First-principles data

Within r²SCAN, MgHfZr₂N₄ [P4₂/mmc, tetragonal] is found to have a magnetization M of 0.00 μ_B/atom.

Within r²SCAN, Y₃Cu₄Si₄ [Pmmn, orthorhombic] is found to have a ρ of 5.55 g/cm3, an E_coh per atom of 4.86 eV per atom and a D(E_F) of 0.324 per eV per atom.

The (112) surface of BiCuI4 [P4122] was studied in r²SCAN, where its surface energy σ equals 0.16 J/m2.

Within GGA-PBEsol, Sc₃SbTe [Pnma, orthorhombic] is found to have a ρ of 5.46 g/cm3, a decomposition energy (negative if stable) of 79 meV per atom and a D(E_F) of 1.00 per eV per atom.

Within r²SCAN, the (100) surface plane of ZrPt₁₂ [I4/mmm, tetragonal] (remark: perhaps lowered by a distortion) is found to have a surface energy σ of 1.24 J/m2.

The (100) surface plane of FeSi-type MnSi was studied in r²SCAN (remark: on (100), next to Mn), where its r2SCAN NH₃(g) dissociative chemisorption barrier equals 0.48 eV, its r²SCAN barrier height ΔE‡ for dissociating adsorbed NH₃ equals 1.46 eV and its r2SCAN transition-state energy for NH₃ dissociation equals 0.48 eV.

The neutral point defect V_Co in quaternary Heusler MnCoRhSn (under cobalt-rich conditions) was studied in r²SCAN, where its defect formation energy equals 0.41 eV.

Within a hydrogen-like model (on r2SCAN+rVV10's band mass), the point defect Zr_Al in ordered In₀.₅Al₀.₅N [I4̄2d, tetragonal] (remark: a hydrogen-like estimate) is found to have a zirconium donor binding energy of 0.03 eV and a depth of the deepest CTL from the closest band edge of 0.03 eV.

Within r²SCAN, ordered HfGe₀.₅Si₁.₅ [Amm2, orthorhombic] is found to have a shear modulus μ of 95 GPa and a Young's modulus E of 230 GPa.

SrAl2Ge2O8 [P-3] was studied in HSE06, where its magnetization M equals 0.00 μ_B/atom.

Within r²SCAN, the (100) surface of Al8SnO14 [C2/m] (on: cation) is found to have an E_ads(H₂O) on a metal or metalloid ion of -0.81 eV, an E_ads(NH₃) on a metal or metalloid ion of -1.06 eV and an adsorption energy difference (H₂O minus NH₃) at a metal or metalloid cation site of 0.24 eV.

The (112) surface of CoCuBe2 [P4/mmm] was studied in r²SCAN, where its surface energy σ equals 2.60 J/m2.

Within r²SCAN, CaSmHf₃N₅ [R3m, rhombohedral] (remark: 4f moments left out) is found to have a magnetization M of 0.00 μ_B/atom.

Within r²SCAN, MnFe₆Ge₆ [P6/mmm, hexagonal] is found to have a minimum site-exchange energy of two unlike atoms of 0.79 eV.

Pr₄O₅Te [P3̄m1, trigonal] was studied in HSE06 (remark: 4f levels left out), where its computed band gap equals 1.71 eV.

Within r²SCAN, the neutral point defect V_O in LiBe₂BO₄ [Pmn2₁, orthorhombic] is found to have a M_tot(with vacancy) − M_tot(pristine) of 0.00 μB.